DFT results

Task: estimate the PBEsol+SOC result for IrPd2 (space group I4/mmm) (at 4 GPa).
Answer: electronic DOS in a window of about ±0.2 eV centered on the Fermi energy 1.661 states/eV per atom and average vF 2.901 10⁵ m/s

Q: What does GGA-PBEsol give for NaScW₂O₈ (space group P3̄m1) (cell parameters taken from NaAlW₂O₈)?
A: The energy at which optical absorption first reaches 10 per micrometre is 4.365 eV, the reflectivity at 589 nm is 13.38 %, the RI at 589 nm is 2.153, the extinction coefficient κ (λ = 589 nm) is 0.000, the RI at 193 nm is 1.973 and the extinction coefficient κ (λ = 193 nm) is 1.105.